First-principles data

crystal, symmetry, system, method, remark, result
hafnon (HfSiO4), -, "Al_Si defect, charge +1, spin 1, about C2 symmetry, nucleus: Al with 4 O at 1.68 to 1.79 Å, part of the defect, 1.79 Å from the atom with the most spin", DD-PBE0 on HSE06 geometries, "a lower, rearranged state exists; the isotropic part lacks core polarization", ²⁷Al isotropic hyperfine coupling constant -22.5 MHz; ²⁷Al dipolar hyperfine coupling b (A_∥ = a_iso + 2b) 0.85 MHz
[Cd(H2O)7]²⁺ + SO4²⁻ = [Cd(SO4)(H2O)5] + 2 H2O (aqueous), -, "ligand, in any protonation state: sulfate", LC-ωPBE-D3(BJ)/SMD//B3LYP-D4 with no outer waters, the same calculation in ωB97M-V/SMD missed its lab check; the method's mean absolute error on like measurements is 8.8 log units, log10 of the association constant at 25 °C 11.5
amorphous In-Ga oxide (In:Ga = 1:2), -, "O atom (bonded to 2 In and 1 Ga; 3.99 Å from the defect) at an O vacancy (charge 0; the missing O was bonded to 2 In and 2 Ga; nearest metals Ga at 1.5 Å, In at 1.9 Å, In at 2.3 Å, Ga at 2.5 Å and Ga at 3.4 Å)", r²SCAN, not checked against measurements; a learned potential made the glass; with the core hole its sign may differ, O 1s XPS binding energy shift (initial-state approximation) referenced to the mean of all O sites in the defect-free film -0.31 eV; initial-state ΔBE(O 1s) vs. the same atom without the defect -0.13 eV
amorphous SiO2 with 4.1×10¹⁴ OH/cm², -, "reaction [C4H7O2]* + Mo(CO)6 → [C4H7O2]Mo(CO)5* + CO at a full inhibitor layer of butanoic acid (bound by nPrCOOH + OH* → C4H7O2* + H2O; 3.4 per nm²), 1.45 nm² cell, gas at 10 Pa", transition-state theory on r2SCAN+rVV10, not checked against measurements; an unconfirmed saddle; one patch of a glass that a learned potential made; the slab has a lower form; with estimated vibrations, "Arrhenius E_a of the reaction from the adsorbed state at 250 °C 0.96 eV; log10 of the pre-exponential factor for the reaction from the adsorbed state in s⁻¹ at 250 °C 12.8; lg(k/s⁻¹) for the reaction starting from the adsorbed state, 250 °C 3.6; log10 of the rate constant of the reverse reaction in s⁻¹ at 250 °C 11.3; log10 of the fraction of impinging molecules that react at 250 °C -8.7"
a-InGaZnO4, -, "reaction Ga-O + H2 → Ga-H + H-O of one molecule with one Ga-O bond, at one 2.13 Å bond picked for a low transition state, with the attacked Ga bonded to 5 O, and the leaving O to 2 Zn, 1 In and 1 Ga at angles of 93°, 121° and 129° to the bond", PBE0-D3(BJ) on r2SCAN+rVV10 geometries, the same calculation in r2SCAN+rVV10 missed its lab check on reaction energies; a learned potential made the glass; the search is unsure in glasses with a metal; reducing the cations instead may be far more favourable, energy of the product minus that of the free molecule plus the empty glass 0.68 eV
Br-atom loss on electron ionization of gaseous LaBr3 (products: LaBr2⁺ + Br + 2 e⁻), -, -, PBE0-D3(BJ)//ωB97X-D3(BJ), not checked against measurements, thermodynamic threshold energy at 0 K 10.57 eV
gaseous GeMe3(OCH2CF3), -, "name: trimethyl(2,2,2-trifluoroethoxy)germane", ωB97X-D3(BJ), -, zero point energy (ZPE) 4.322 eV
the gas-phase dissociative electron attachment e⁻ + WO2(NH2) → WO(NH2) + O⁻, -, -, ωB97M-V//ωB97X-D3(BJ), not checked against measurements, thermodynamic threshold energy at 0 K 5.92 eV
near-interface Si dangling bond with two Si neighbours and one O neighbour in La:HfO2/SiO2/Si(001), -, "0.5 Å into the Si from interface 1, the upper (001) face of Si against SiO2", HISS, one site in one model; the same calculation in HSE06 failed its lab check, "effective correlation energy U (negative for negative-U behavior), charge state 0 1.13 eV"
bare RuAl(110), -, "C atom (in C5H5; bonded to H and 2 C, and to Ru of the surface; one of 5 alike) of reacted MgCp2 (split into C5H5Mg (on Al and Ru) and C5H5 (on Ru)), coverage 1.00 per nm²", PBEsol ΔSCF on r2SCAN+rVV10 geometries, "its lab check passed, but had no case like this; other products may be lower", "C 1s binding energy (referenced to the Fermi level, calibrated to one measured line) 284.43 eV"
Co(CH3NC(CH3)NCH2)* on Al/Co-terminated CoAl(110), -, -, rev-vdW-DF2, the program warned about an electronic state, Bader charge on the adsorbate (net) -1.12 e; work function shift on adsorption at 1 adsorbate per 0.91 nm² -1.65 eV; largest harmonic frequency of the adsorbed species 3074 cm-1
wurtzite CdSe, -, C_Se defect, HSE, -, "nearest-neighbour C–Se distance, charge state +3 1.73 Å; C off-site displacement, q = +3 0.44 Å; nearest-neighbour C–Se distance, charge state +2 1.83 Å; C off-site displacement, q = +2 2.50 Å; nearest-neighbour C–Cd distance, charge state 0 2.26 Å; C off-site displacement, q = 0 0.05 Å"
"O3/Cu2O(111), clean surface", -, "coverage 0.81 per nm², intact", rev-vdW-DF2//r2SCAN+rVV10, "the gap nearly closes, so it's sensitive to the cell and method; distant slab atoms move, so it may depend on the cell's size; the surface is metastable, as it has a lower form", "adsorption energy, negative when adsorption is favourable -2.19 eV"
the gas-phase dissociative electron attachment e⁻ + CH3F → CH3 + F⁻, -, -, PBE0-D3(BJ)//ωB97X-D3(BJ), not checked against measurements, thermodynamic threshold energy at 0 K 1.39 eV
bare m-ZrO2(-111) with adsorbed CH4, -, "coverage 0.75 per nm², intact", ωB97M-V//r2SCAN+rVV10, -, "adsorption energy, negative when adsorption is favourable -0.30 eV"
La-doped wurtzite AlN with La on 16.7% of cation sites, -, "(0001) film at -1% biaxial strain, one quasi-random Al40La8N48 cell", DFT-LDA, not checked against measurements, unit-cell parameter a 3.192 Å; cell parameter c 5.185 Å
superlattice of alternating rutile TiO2 and ZrO2 layers in the (001) orientation, -, "3 and 1 cation planes in turn, stress-free, space group Imma", r2SCAN+rVV10, not checked against measurements, average Ti–ligand bond length 1.946 Å; minimum bond length around Ti 1.833 Å; ECN of Ti 5.6; largest deviation of Ti from its ideal lattice site 0.22 Å; average Zr–ligand bond length 2.082 Å; minimum bond length around Zr 2.076 Å
amorphous In-Zn-O with In:Zn = 1:2, -, "O atom (bonded to 1 In and 3 Zn at 1.95 to 2.21 Å), defect-free, quenched sample 2", r2SCAN with semicore states, such values missed their lab check; a learned potential made the glass, ¹⁷O quadrupolar coupling constant C_Q -2.86 MHz
interstitial H in amorphous In-Ga oxide (In:Ga = 3:1), -, "180-atom sample no. 5, Fermi level at the conduction band minimum, against ½H2", DD-PBE0, "a learned potential made the glass; the activation energy is too high, to judge by measurements", "E_f + E_m (lowest formation energy, long-range migration barrier), q = +1 0.45 eV"
Rh(111) substrate with a pseudomorphic Nb coating, -, -, r2SCAN+rVV10, this method missed its lab check on wetting; the slab's magnetism may be an artefact, "wetting energy per atom for monolayer 1 (relative to unstrained bulk metal, negative if wetting is favorable) 0.08 eV; formation energy per atom of monolayer 2 relative to the unstrained bulk metal 0.27 eV; formation energy per atom of monolayer 3 relative to the unstrained bulk metal 0.49 eV; areal energy cost of depositing the first monolayer from the bulk metal (negative if favorable) 0.20 J m⁻²; binding energy per atom of the first monolayer relative to free atoms (positive = bound) 6.68 eV; first-monolayer subsurface energy relative to the surface overlayer, per atom (negative if burial is favoured) -0.84 eV"
wurtzite ZnO, P63mc, "Fe_Zn defect, charge +1, spin 5/2, about C3v symmetry, nucleus: O with 4 Zn at 1.96 to 1.98 Å, 4.95 Å from the atom with the most spin, mean of 9 alike", HSE, -, ¹⁷O A-tensor eigenvalue of smallest magnitude -0.10 MHz; ¹⁷O HFC principal value A_ii (second largest in magnitude) -0.12 MHz; ¹⁷O HFC principal value A_ii (greatest in magnitude) -0.64 MHz; core-polarisation term of the isotropic ¹⁷O HFCC 0.07 MHz
"p(2×2)-O/Ir(111) (0.25 ML, fcc hollow)", -, "C atom (bonded to 3 H and C; one of 2 alike) of intact adsorbed acetone, coverage 0.98 per nm²", r2SCAN+rVV10, -, r(C-H) 1.09 Å; bond length d(C-C) 1.48 Å; height h above the top non-H atom of the adsorbate-free slab 2.1 Å
"Si5H12 adsorbed on hydroxylated α-Al2O3(0001), with 15.3 bridging OH per nm²", -, "coverage 0.73 per nm², intact", HSE06-D3//r2SCAN+rVV10, not checked against measurements, "adsorption energy, negative when adsorption is favourable -0.73 eV"
one Ir atom on free-standing pristine monolayer 1T-PtS2, -, where it lands, r2SCAN+rVV10, -, "q_Bader(Ir) 0.27 e; Hirshfeld atomic spin moment, Ir 0.57 μB; total magnetisation 1 μB; minimum Ir–S distance 2.16 Å; minimum Ir–Pt distance 2.54 Å"